We ran DFT (r2SCAN) on Pd₁₃Ge₂ (C2/m) and found that its ratio of the second-largest to the largest principal plasma energy is 0.96, its solar absorption efficiency of a flat surface is 31 %, its T_vis (daylight, 10 nm thick film) is 23 %, its negative of the ratio of the real to the imaginary part of the permittivity at 532 nm is 0.53, its reflectivity at 532 nm is 63 % and its reflectivity difference ΔR between polarisations at λ = 532 nm is 2 points. When Ti₆SnSb (Pm-3) is calculated with DFT (r2SCAN), the ratio of the second-largest to the largest principal plasma energy is 1, the solar absorption efficiency of a flat surface is 44 %, the T_vis (daylight, 10 nm thick film) is 25 %, the negative of the ratio of the real to the imaginary part of the permittivity at 633 nm is 0.06, the reflectivity at 633 nm is 56 % and the reflectivity difference ΔR between polarisations at λ = 633 nm is 0 points. We ran DFT (r2SCAN) on Pd2InTe (P21/c) and found that its ratio of the second-largest to the largest principal plasma energy is 0.64, its solar absorption efficiency of a flat surface is 44 %, its T_vis (daylight, 10 nm thick film) is 27 %, its negative of the ratio of the real to the imaginary part of the permittivity at 633 nm is 0.00, its reflectivity at 633 nm is 54 % and its reflectivity difference ΔR between polarisations at λ = 633 nm is 15 points. When In₃Te₂ (R-3m) is calculated with DFT (r2SCAN), the ratio of the second-largest to the largest principal plasma energy is 1, the solar absorption efficiency of a flat surface is 44 %, the T_vis (daylight, 10 nm thick film) is 13 %, the negative of the ratio of the real to the imaginary part of the permittivity at 633 nm is 0.00, the reflectivity at 633 nm is 60 % and the reflectivity difference ΔR between polarisations at λ = 633 nm is 3 points. We ran DFT (r2SCAN) on NbV₂O₇ (Pa-3) and found that its ratio of the second-largest to the largest principal plasma energy is 1, its solar absorption efficiency of a flat surface is 80 %, its T_vis (daylight, 10 nm thick film) is 94 %, its negative of the ratio of the real to the imaginary part of the permittivity at 633 nm is 0.00, its reflectivity at 633 nm is 6 % and its reflectivity difference ΔR between polarisations at λ = 633 nm is 0 points. When HfTaTc₂ (Fm-3m) is calculated with DFT (r2SCAN), the ratio of the second-largest to the largest principal plasma energy is 1, the solar absorption efficiency of a flat surface is 43 %, the T_vis (daylight, 200 nm thick film) is 0.00 %, the negative of the ratio of the real to the imaginary part of the permittivity at 555 nm is 0.00, the reflectivity at 555 nm is 52 % and the reflectivity difference ΔR between polarisations at λ = 555 nm is 0 points. When Pd₃Zn (P4/mmm) is calculated with DFT (r2SCAN), the ratio of the second-largest to the largest principal plasma energy is 1, the solar absorption efficiency of a flat surface is 34 %, the T_vis (daylight, 10 nm thick film) is 27 %, the negative of the ratio of the real to the imaginary part of the permittivity at 532 nm is 0.44, the reflectivity at 532 nm is 58 % and the reflectivity difference ΔR between polarisations at λ = 532 nm is 3 points. We ran DFT (r2SCAN) on Zr₉Re₄P (P6₃/mmc) and found that its ratio of the second-largest to the largest principal plasma energy is 0.70, its solar absorption efficiency of a flat surface is 43 %, its T_vis (daylight, 10 nm thick film) is 18 %, its negative of the ratio of the real to the imaginary part of the permittivity at 633 nm is 0.00, its reflectivity at 633 nm is 54 % and its reflectivity difference ΔR between polarisations at λ = 633 nm is 4 points. We ran DFT (r2SCAN) on Ti₄NbCo₅ (P4/mmm) and found that its ratio of the second-largest to the largest principal plasma energy is 1, its solar absorption efficiency of a flat surface is 47 %, its T_vis (daylight, 10 nm thick film) is 21 %, its negative of the ratio of the real to the imaginary part of the permittivity at 633 nm is 0.00, its reflectivity at 633 nm is 49 % and its reflectivity difference ΔR between polarisations at λ = 633 nm is 0 points. When ScTi₂N (Cmmm) is calculated with DFT (r2SCAN), the ratio of the second-largest to the largest principal plasma energy is 0.93, the solar absorption efficiency of a flat surface is 46 %, the T_vis (daylight, 10 nm thick film) is 31 %, the negative of the ratio of the real to the imaginary part of the permittivity at 633 nm is 0.25, the reflectivity at 633 nm is 58 % and the reflectivity difference ΔR between polarisations at λ = 633 nm is 8 points. We ran DFT (r2SCAN) on NdGeSi (Imma) and found that its ratio of the second-largest to the largest principal plasma energy is 0.78, its solar absorption efficiency of a flat surface is 36 %, its T_vis (daylight, 10 nm thick film) is 24 %, its negative of the ratio of the real to the imaginary part of the permittivity at 633 nm is 0.36, its reflectivity at 633 nm is 60 % and its reflectivity difference ΔR between polarisations at λ = 633 nm is 19 points. When HfTi₃C₄ (Cmmm) is calculated with DFT (r2SCAN), the ratio of the second-largest to the largest principal plasma energy is 0.98, the solar absorption efficiency of a flat surface is 50 %, the T_vis (daylight, 10 nm thick film) is 27 %, the negative of the ratio of the real to the imaginary part of the permittivity at 633 nm is 0.00, the reflectivity at 633 nm is 47 % and the reflectivity difference ΔR between polarisations at λ = 633 nm is 0 points.